formula & symmetry & case & functional & result \\
\hline
B$_{4}$BaLa$_{2}$O$_{12}$Th & P-1, no. 2 & temperature: 300 & r2SCAN & largest principal value of the lattice thermal conductivity tensor at 300 K calculated with the r²SCAN functional 2.27 W/(m K); isotopically pure average lattice thermal conductivity at 300 K (r2SCAN, BTE) 2.25 W/(m K); 4-phonon to total scattering rate ratio for heat-carrying modes (phonon BTE, r2SCAN, 300 K) 10.8 %; phonon mean free path at which the normalized cumulative κ$_{L}$ reaches 0.5 (BTE with r2SCAN, T = 300 K) 25.7 nm; lattice thermal conductivity κ$_{a}$ at 300 K from r2SCAN BTE calculations 2.05 W/(m K); lattice thermal conductivity along the b axis at 300 K (BTE, r2SCAN) 1.99 W/(m K) \\
thortveitite (scandium disilicate) & - & carriers: holes & PBEsol, with HSE06's band energies & mobility of holes along the most favourable axis, computed using full matrix elements 6 cm² V⁻¹ s⁻¹; weighted hole mobility μ(m*$_{DOS}$/m$_{e}$)^(3/2) 39 cm² V⁻¹ s⁻¹; hole momentum relaxation time 6 fs; magnitude of the thermoelectric power α for hole doping of 10¹⁸ cm⁻³ within that model 650 uV/K; acoustic-phonon share of the inverse hole mobility 1/μ$_{h}$ (nearest 5%) 5 %; hole density-of-states effective mass (HSE06 bands) 5.61 mₑ \\
ordered WSe$_{1.5}$S$_{0.5}$ & P3m1, no. 156 & - & r²SCAN+rVV10 & shear elastic modulus 40 GPa; modulus of elasticity 96 GPa \\
BBeCN$_{3}$ & P1, no. 1 & - & rev-vdW-DF2 & theoretical band gap 2.2 eV \\